the reaction CH3OH* → CH3* + OH* on Co(0001) by r2SCAN+rVV10//rev-vdW-DF2 (remark: the same calculation in rev-vdW-DF2 missed its lab check; the path may rise further; a lower path, on which other bonds change too, may exist; only an estimate, as no saddle converged) => activation barrier relative to the adsorbed reactant 0.82 eV, apparent activation barrier, referenced to the gas-phase reactant 0.12 eV
amorphous-phase CaMgSi2O6, reaction Ca-O + H2O → Ca-OH + H-O of one molecule with one Ca-O bond, at one 2.56 Å bond picked as typical, with the attacked Ca bonded to 7 O, and the leaving O to 1 Si, 1 Mg and 2 Ca at angles of 92°, 93° and 96° to the bond by PBE0-D3(BJ) on r2SCAN+rVV10 geometries (remark: the same calculation in r2SCAN+rVV10 missed its lab check on reaction energies; a learned potential made the glass; other bonds change too; the search is unsure in glasses with a metal; the molecule falls apart with no barrier) => energy of reaction from the separated gas molecule and glass, negative when energetically favored 0.26 eV
polar orthorhombic (Pca21) HfO2 with La on 6.25% of the cation sites and compensating vacancies on 1.56% of the O sites, (001) film at -1% biaxial strain, one quasi-random Hf30La2O63 cell by r2SCAN+rVV10 => Q_Bader(La), mean 2.13 e, Q_Bader(Hf), mean 2.72 e, Q_Bader(O), mean -1.36 e
the reaction CHCHC* → C2H2* + C* on Mo/N-terminated β-Mo2N(001) by harmonic transition-state theory on rev-vdW-DF2 (remark: this method missed its lab check on barriers; the surface itself rearranges) => log10 of the rate constant of the forward reaction in s⁻¹ at 200 °C 6.8, log10 of the rate constant of the forward reaction in s⁻¹ at 300 °C 7.8, log10 of the rate constant of the forward reaction in s⁻¹ at 400 °C 8.6, common logarithm of the rate constant of the back reaction in s⁻¹ per site, at 300 °C and unit coverages -2.1
isolated neutral Br–Br atom pair, lowest electronic state found, spin-unrestricted by scalar-relativistic r2SCAN => expectation value of S² at a separation of 0.7 Å 0.00, expectation value of S² at a separation of 0.8 Å 0.00, expectation value of S² at a separation of 0.9 Å 0.00, expectation value of S² at a separation of 1 Å 0.00, expectation value of S² at a separation of 1.1 Å 0.00, expectation value of S² at a separation of 1.2 Å 0.00
Ge–Br bond cleavage on electron attachment to gas-phase GeBr giving Br⁻ and neutral Ge by ωB97M-V//ωB97X-D3(BJ) (remark: not checked against measurements; an atom's spin-orbit lowering may be too small) => thermochemical threshold Eth(0 K) 0.20 eV
wurtzite ZnO (P63mc), In on Zn's site, in its lowest form at each charge by HSE06 (remark: not checked against measurements) => change in defect formation energy at -1.5% volumetric strain under hydrostatic deformation, charge state +1, Fermi level at the VBM 117 meV, change in defect formation energy at +1.5% volumetric strain under hydrostatic deformation, charge state +1, Fermi level at the VBM -112 meV, change in defect formation energy at -2% biaxial strain in the (001) plane for charge state +1, with the Fermi level at the VBM 210 meV, change in defect formation energy at +2% biaxial strain in the (001) plane for charge state +1, with the Fermi level at the VBM -222 meV, strain-induced shift in formation energy for charge state q = +1 with EF at the valence band maximum, uniaxial stress along [100], ε = -1% 47 meV, strain-induced shift in formation energy for charge state q = +1 with EF at the valence band maximum, uniaxial stress along [100], ε = +1% -15 meV
amorphous mixed oxide of indium, gallium and zinc in the atomic proportions 1:1:4, O atom (bonded to 1 In and 2 Zn at 1.97 to 2.05 Å), defect-free, quenched sample 1 by r2SCAN with semicore states (remark: such values missed their lab check; a learned potential made the glass) => oxygen-17 quadrupolar coupling C_Q 6.08 MHz
beryllium–hafnium neutral-atom pair in isolation, lowest electronic state found, head-on collision, by centre-of-mass energy by scalar-relativistic ωB97M-V (remark: not checked against measurements; lacks spin-orbit coupling, which matters here) => r_min at 1 eV 1.913 Å, r_min at 3 eV 1.670 Å, r_min at 10 eV 1.303 Å, r_min at 30 eV 1.045 Å, r_min at 100 eV 0.792 Å
amorphous HfO2 with 6.7×10¹⁴ OH/cm², HfCl4 adsorbed on a full inhibitor layer of benzenethiol (bound by PhSH + OH* → C6H5S* + H2O; 4.2 per nm²), less one molecule per cell,, 1.19 nm² cell by transition-state theory on ωB97M-V//r2SCAN+rVV10 (remark: not checked against measurements; one patch of a glass that a learned potential made; with estimated vibrations) => activation energy for molecular desorption from the Arrhenius equation at 250 °C 1.51 eV, base-10 logarithm of the rate constant for desorption of the intact molecule in s⁻¹ at 150 °C 0.6, base-10 logarithm of the rate constant for desorption of the intact molecule in s⁻¹ at 250 °C 4.1, base-10 logarithm of the rate constant for desorption of the intact molecule in s⁻¹ at 350 °C 6.4
Ni(NH2)⁺ formation from gas-phase NiBr(NH2) (e⁻ + NiBr(NH2) → Ni(NH2)⁺ + Br + 2e⁻) by CCSD(T)//ωB97X-D3(BJ) (remark: not checked against measurements) => thermochemical threshold Eth(0 K) 11.25 eV
rutile TiO2 with 2 Ti replaced by Y and 1 oxygen vacancy in a supercell of 8 formula units, lowest arrangement found, (110) film clamped to the lattice of MoO2, space group C2 by PBEsol (remark: not checked against measurements; the rutile cell is partly reconstructed; functionals give different space groups; for one orientation of the dopants) => calculated bandgap 2.55 eV
hydroxylated α-cristobalite SiO2(101) (single silanols, 4.9 OH/nm²), Br atom (bonded to Hf; accepting an H bond from O; one of 4 alike) of intact adsorbed HfBr4, coverage 0.61 per nm² by r2SCAN ΔSCF on r2SCAN+rVV10 geometries (remark: its lab check passed, but had no case like this) => Br 3d5/2 binding energy (referenced to the vacuum level of the adsorbate-free surface, calibrated to one measured line) 74.51 eV
Hf0.5Zr0.5O2 in the monoclinic P21/c phase, Ga substituting on 3.12% of cation sites and F on 1.56% of anion sites, stress-free, one quasi-random Zr16Hf15GaO63F cell by HSE06 on r2SCAN+rVV10 geometries (remark: not checked against measurements) => relative energy (polar Pca2_1 phase = 0) -65.6 meV per formula unit
wurtzite-type GaN with scandium substituted on 50% of the cation sites, (0001) film at 0% biaxial strain, one quasi-random Ga24Sc24N48 cell, lowest unconstrained path found for polarization reversal in 48 formula units by LDA (remark: not checked against measurements) => energy barrier to polarisation reversal, ΔEb 59.2 meV per formula unit
elementary step *AlCl + *H → *Al + *HCl over Cu(111) by rev-vdW-DF2 (remark: this method missed its lab check; only an estimate, as no saddle converged; the top lies below the separated reactants or products) => ETS − EIS, with the reactants adsorbed separately as the initial state 1.93 eV